* PaTc2Al (P4/mmm): r²SCAN absorption of a small sphere in water (400 to 700 nm) 9.3 μm²/μm³, absorption of a small sphere in water (700 to 1350 nm) 5.1 μm²/μm³
* RbLiHfO3 (Cmcm): r²SCAN energy above hull 18 meV/atom, cohesive energy 5.70 eV/atom, density 6.23 g/cm³, formation energy with spin-orbit coupling -2.832 eV/atom
* Rb3UCl7 (Cm): HSE calculated band gap 3.25 eV
* SnSb2Te4 (R-3m): GW (G0W0@r2SCAN) calculated least direct gap 0.48 eV, quasiparticle weight at valence top 0.76, quasiparticle weight at conduction bottom 0.77
* KCuPuTe3 (Cmcm): r2SCAN+rVV10 electron mass (along a) 3.5 m_e, electron mass (along c) 6.4 m_e
* CaAuInGa (Cmc2_1): r²SCAN electrons per atom (filled shells, Ga 4s) 1.3, band centre from the Fermi level (filled shells, Ga 4s) -6.32 eV, electrons per atom (filled shells, Ga 4p) 2.6, band centre from the Fermi level (filled shells, Ga 4p) -2.92 eV
* Y5Ge2Bi (I4/mcm): r²SCAN sizes of spin moments (with spin-orbit coupling, Y) 0.16 μB, net spin moment (with spin-orbit coupling) 1.97 μB per formula unit
* CoIr5 (Amm2): r²SCAN resistivity times mean free path along worst axis 15.9 ×10⁻¹⁶ Ω m²
* Rb6Zn4Sn5S17 (I-4m2): r2SCAN+rVV10 calculated band gap 1.98 eV
* CrAm6Si2S14 (P3): r²SCAN electrons per atom (filled shells, S 3p) 4.5, band centre from the Fermi level (filled shells, S 3p) -2.99 eV
* Zr3Mn2Pd (P4/mmm): r²SCAN bulk modulus 96 GPa
* MnTl2SnPo4 (I-42m): r2SCAN+rVV10 Neel temperature 28 K, mean field temperature 46 K, Curie Weiss temperature -102 K, magnon bandwidth 6.7 meV, fastest magnon speed 4.3 km/s
* LaTi6O12 (Cm): r2SCAN+U shifted to the HSE06 gap calculated onset above band gap 0.08 eV, onset of direct absorption at 10 per μm 1.30 eV, direct absorption at 589 nm 20 per μm, efficiency of an ideal solar cell 0.5 μm thick by direct absorption 30.2 %
* Na2Zr(OH)6 (P-3): r2SCAN+rVV10 electron density of states mass 6.5 m_e, effective density of conduction states at 300 K 4.2e+20 per cm³, distance to the next conduction band 0.11 eV, hole mass 3.3 m_e, hole density of states mass 8.8 m_e, effective density of valence states at 300 K 6.5e+20 per cm³
* La4C5 (Pbam): HSE calculated band gap 0.00 eV
* GaTeS3 (P2_1/c): r2SCAN+rVV10 electron mass (along [101]) 0.072 m_e, electron mass (along b) 6.1 m_e, electron mass (along [10−1]) 8.4 m_e
* Cs3SrSn2Br9 (P-3m1): r2SCAN+rVV10 energy of formation -1.64 eV/atom
* Ag4Au8Si (Pmm2): r²SCAN resistivity times mean free path along worst axis 21.9 ×10⁻¹⁶ Ω m²
* NpCoGe (P-1): r²SCAN sizes of spin moments (with spin-orbit coupling, Np) 3.40 μB, sizes of spin moments (with spin-orbit coupling, Co) 1.43 μB, net spin moment (with spin-orbit coupling) 2.48 μB per formula unit
* La3P2Te (P-3m1): r2SCAN+rVV10 energy of formation -1.90 eV/atom
* Sr2Zn(OH)6 (P2_1/c): r2SCAN shifted to the HSE06 gap refractive index at long wavelengths 1.67, electronic permittivity 2.80, refractive index at 589 nm 1.69, birefringence at long wavelengths 0.009, birefringence at 589 nm 0.009, Abbe number 62
* La5Sb4As (I4/mmm): r2SCAN+rVV10 interband ε2 (3 eV) 11, interband ε2 (5 eV) 9.9
* YAg2Zn9 (R-3m): r²SCAN resistivity times mean free path along worst axis 27.8 ×10⁻¹⁶ Ω m²
* Na2BeGeSe4 (I-4): r²SCAN nearest neighbours (Be–Se) 2.24 Å, nearest neighbours (Ge–Se) 2.37 Å, nearest neighbours (Na–Se) 2.88 Å
* Gd(IO3)3 (P2_1/c): r²SCAN effective density of valence states at 300 K 7.6e+19 per cm³, distance to the next valence band of its spin 0.03 eV, distance to the valence top of the other spin 0.07 eV
* Tb8Rh5C12 (C2/m): r²SCAN plasma frequency 2.32 eV, rms Fermi velocity 3.84 ×10⁵ m/s, resistivity times mean free path 37.6 ×10⁻¹⁶ Ω m², lowest plasma frequency 1.62 eV, highest plasma frequency 2.86 eV, resistivity times mean free path along best axis 27.1 ×10⁻¹⁶ Ω m²
* PbMoP2O8 (C2/c): r2SCAN+U electron mass (along c) 5.0 m_e, electron mass (normal to the bc plane) 14 m_e
* MgSn2Bi (P2_1/m): r2SCAN+rVV10 nearest neighbours (Sn–Bi) 3.03 Å, nearest neighbours (Sn–Sn) 3.06 Å, nearest neighbours (Mg–Bi) 3.07 Å
* Pa3Hg (P4/mmm): r²SCAN interband ε2 (3 eV) 20, interband ε2 (5 eV) 8.6
* ScMgAg4 (Cmmm): r²SCAN permittivity at 633 nm (ε1) -2.3, permittivity at 633 nm (ε2) 14
* BaMgPdGe2 (I-4m2): r²SCAN states at the Fermi level 0.38 per eV per atom
* Rh4Pd5Si4 (I4/m): r²SCAN interband ε2 (3 eV) 12, interband ε2 (5 eV) 6.7